the gas-phase dissociation GeMe3(tBu)⁺ → GeMe2(tBu) + CH3⁺ was studied in ωB97M-V//ωB97X-D3(BJ) (remark: not checked against measurements), where its energy change on dissociation at 0 K equals 5.21 eV.
Within ωB97M-V//ωB97X-D3(BJ), the gas-phase dissociation SbH2(vinyl)⁻ → SbH2⁻ + C2H3 (remark: not checked against measurements; the ion is at best metastable) is found to have an energy change on dissociation at 0 K of 0.87 eV.
the gas-phase dissociation BMe(NH2)⁻ → BMe + NH2⁻ was studied in ωB97M-V//ωB97X-D3(BJ) (remark: not checked against measurements; more diffuse functions might bind the anion more), where its energy change on dissociation at 0 K equals 3.82 eV.
the gas-phase dissociation iPrCpH⁺ → iPrCp + H⁺ (parent molecule: 1-isopropylcyclopentadiene) was studied in ωB97M-V//ωB97X-D3(BJ) (remark: not checked against measurements), where its energy change on dissociation at 0 K equals 9.09 eV.
Within ωB97M-V//ωB97X-D3(BJ), the reaction SiH2Cl2⁺(g) → SiH2Cl⁺(g) + Cl(g) (remark: not checked against measurements) is found to have an energy change on dissociation at 0 K of 1.30 eV.
Within ωB97M-V//ωB97X-D3(BJ), MoH2F3⁻(g) → MoH2F2(g) + F⁻(g) (remark: not checked against measurements; a ground state's spin is unsure) is found to have an energy change on dissociation at 0 K of 3.20 eV.
the gas-phase dissociation HfF4(NCMe)⁻ → HfF3(NCMe)⁻ + F (NCMe: acetonitrile) was studied in ωB97M-V//ωB97X-D3(BJ) (remark: not checked against measurements), where its energy change on dissociation at 0 K equals 6.11 eV.
Within ωB97M-V//ωB97X-D3(BJ), the gas-phase dissociation CoCp(CO)(NH3)⁺ → CoCp(CO) + NH3⁺ (remark: not checked against measurements) is found to have an energy change on dissociation at 0 K of 4.87 eV.
Within ωB97M-V//ωB97X-D3(BJ), the gas-phase dissociation Zr(OEt)2⁺ → Zr(OEt) + OEt⁺ (rearranged) (remark: not checked against measurements) is found to have an energy change on dissociation at 0 K of 5.43 eV.
the gas-phase dissociation tBuCl⁻ (in loosely held pieces) → tBu⁻ + Cl (parent molecule: tert-butyl chloride) was studied in ωB97M-V//ωB97X-D3(BJ) (remark: not checked against measurements), where its energy change on dissociation at 0 K equals 4.04 eV.
Within ωB97M-V//ωB97X-D3(BJ), YO⁻ → O⁻ + Y (gas phase) (remark: not checked against measurements; an atom's spin-orbit lowering may be too small) is found to have an energy change on dissociation at 0 K of 6.76 eV.
Within ωB97M-V//ωB97X-D3(BJ), the gas-phase dissociation SiF3(OMe)⁻ → SiF3⁻ + OCH3 (remark: not checked against measurements; the ion is at best metastable) is found to have an energy change on dissociation at 0 K of 2.08 eV.
SiS2⁺ → S⁺ + SiS in the gas phase was studied in ωB97M-V//ωB97X-D3(BJ) (remark: not checked against measurements), where its energy change on dissociation at 0 K equals 3.52 eV.
Within ωB97M-V//ωB97X-D3(BJ), the gas-phase dissociation LaCl2(SH)⁺ → LaCl2⁺ + SH (remark: not checked against measurements) is found to have an energy change on dissociation at 0 K of 0.96 eV.
Within ωB97M-V//ωB97X-D3(BJ), the gas-phase dissociation Ta(NtBu)(NH2)2⁻ → Ta(NtBu)(NH2)⁻ + NH2 (remark: not checked against measurements) is found to have an energy change on dissociation at 0 K of 4.24 eV.
Within ωB97M-V//ωB97X-D3(BJ), the gas-phase dissociation InH(NEtMe)⁻ → InH + NEtMe⁻ (remark: not checked against measurements) is found to have an energy change on dissociation at 0 K of 2.13 eV.